r2SCAN + Kubo-Greenwood on PBEsol geometries predicts that Nb randomly substituted for Rh in elemental rhodium (Rh) (Fm-3m) (2.9 defects per 100 lattice sites, static lattice, directionally averaged) has a residual resistivity ρ_0 of 7.6 μΩ·cm and a ratio of residual resistivity ρ_0 to defect content of 2.6 μΩ cm per % of sites.
LC-ωPBE-D3(BJ)/SMD//B3LYP-D4 gives Si–N bond rupture upon HF attack on the silicon nitride model compound Si(OH)₃-NHSiH₃ in aqueous media (1 M etchant, no further explicit water, associative path) (remark: this method missed its lab check; the change with temperature is unreliable; ωB97M-V's Si-N barriers are far below those from measured etch rates) a base-10 logarithm of the per-bond Eyring rate in s⁻¹ at 80 °C and an etchant concentration of 1 mol L⁻¹ of 4.6.
LAK with a full core hole on r2SCAN geometries gives an O atom (of a hydroxyl; neighbours Ga at 2.02 Å (which has 6 O), Zn at 2.08 Å (4 O); H at 0.987 Å; 0.99 Å from the defect) at interstitial H (charge +1; as a hydroxyl; nearest metals Zn at 2.3 Å, Ga at 2.5 Å, Ga at 2.6 Å, In at 2.6 Å and In at 2.9 Å) in amorphous mixed oxide of indium, gallium and zinc in the atomic proportions 2:1:3 (broadening of 1 eV, energy axis shifted so the ZnO peak matches experiment) (remark: not checked against measurements; a learned potential made the glass) an O K-edge σ_abs at peak 1 of 2 of 1.51 Mb and an oxygen K-edge photoabsorption cross section at peak 2 of 2 of 0.87 Mb.
PBE0-D3(BJ) on r2SCAN+rVV10 geometries gives one triplet O2 molecule in amorphous Ta₂O₅ network (at one cell's bottleneck, in a ring of 6 Ta and 6 O atoms, centred 1.22 Å from the nearest atom of the undisturbed glass, closest contact O to O 2.34 Å) (remark: not checked against measurements; a learned potential made the glass; bonds of the glass change; the search can miss sites where the gas takes an electron or reacts) an activation energy for permeation, from the gas phase to the top of the easiest path through the glass of 2.89 eV and a diffusion barrier (highest point on the lowest-barrier path through the glass, relative to the lowest-energy site) of 3.15 eV.
HSE06 at r2SCAN's lattice gives B_Al–S_N in aluminium nitride (AlN) (charge +1, Cs symmetry, atom: the defect's B, with 3 N and 1 S as neighbours) an Einstein frequency along the stiffest axis (all other atoms fixed) of 709 cm⁻¹.
r2SCAN on HSE06 geometries predicts that a Niᵢ center in sapphire (aluminum(III) oxide) (-1 charge state, S = 1/2, symmetry close to C1) (remark: this charge is never the stable one) has a total aluminum spin population of 0.29 electrons, a total nickel spin population of 0.20 electrons and a total oxygen spin population of 0.51 electrons.
PBE0-D3(BJ)/SMD//B3LYP-D4 gives hydrolytic Ge–N bond scission by H2O in aqueous solution (oxidised germanium nitride surface modelled as a GeF₃-NHGe(OH)₃ cluster) (3 additional explicit water molecules, pure water, associative mechanism) (remark: this method missed its lab check) a ΔG(INT4) vs. separated reactants (adduct, 25 °C) of -53.9 kJ mol⁻¹, a relative free energy ΔG of the Ge–N bond-breaking transition state TS5 at 25 °C (separated reactants taken as zero) of -13.8 kJ mol⁻¹ and a Gibbs free energy of the product complex relative to the separated reactants at 25 °C of -72.8 kJ mol⁻¹.
DD-PBE0 gives F on O's site in amorphous InGaZnO4 (mean over sites) (remark: a learned potential made the glass; not checked against measurements; a lower hop is often missed; one hop doesn't show how mobile it is; the sites that gave a value needn't be typical) a minimum E_a for a single F hop (q = +1) of 1.83 eV.
r2SCAN+rVV10 gives one He atom in a-SiO_x with x = 1.75 (simulation cell: Si₄₀O₇₀) (at one cell's bottleneck, in a ring of 8 Si and 8 O atoms, centred 2.39 Å from the nearest atom of the undisturbed glass, closest contact He to O 2.48 Å) (remark: the glass is a bond-switching model) a length of the activated jump of 5.9 Å, a largest net atomic displacement in the glass network on barrier crossing of 0.0 Å, an E_m of that single hop from its higher-energy site (coarser settings) of 0.11 eV and an E_TS − E(deeper site) for that single hop at coarser settings of 0.11 eV.
binary-encounter-Bethe (BEB) theory on G0W0 levels//ωB97X-D3(BJ) gives gaseous AlMe2(hfac) (name: (hexafluoroacetylacetonato)dimethylaluminium) (remark: not checked against measurements) an electron-impact ionization rate constant (Maxwellian EEDF, T_e = 2 eV) of 3.1e-16 m³/s, an electron-impact ionization rate constant (Maxwellian EEDF, T_e = 3 eV) of 3e-15 m³/s, an electron-impact ionization rate constant (Maxwellian EEDF, T_e = 5 eV) of 2.3e-14 m³/s and an electron-impact ionization rate constant (Maxwellian EEDF, T_e = 10 eV) of 1.4e-13 m³/s.
DFT-r2SCAN predicts that a Zn atom (bonded to 4 O; 3.90 Å from the defect) at interstitial H (charge +1; as a hydroxyl; nearest metals Zn at 2.3 Å, Zn at 2.5 Å, Zn at 2.5 Å, Zn at 2.6 Å and Zn at 2.7 Å) in amorphous Ga-Zn oxide (Ga:Zn = 1:5) (remark: such values missed their lab check; a learned potential made the glass) has a zinc-67 quadrupolar coupling C_Q of 23.3 MHz and an asymmetry η_Q of the quadrupole coupling tensor of 0.89.
r2SCAN on PBEsol geometries predicts that Ta₆₀Si₁₅C₂₅ with an amorphous structure (structure obtained by quenching the liquid) (remark: some light atoms bonded to each other; a learned potential made the glass) has a DOS at E_F of 0.41 states/(eV atom).